Computed values

sodium dimolybdate (space group #12), (110) surface plane by DFT-r2SCAN => ionization potential 7.83 eV
KNbO6Te (space group #149), (0001) surface plane by DFT-r2SCAN => ionization potential 5.90 eV
HgZnBeTe3 (space group C2221), (310) surface by r²SCAN+rVV10 => ionization potential 5.37 eV
NaTaN2 (space group Pmmn), (001) surface by r²SCAN+rVV10 => ionization potential 2.23 eV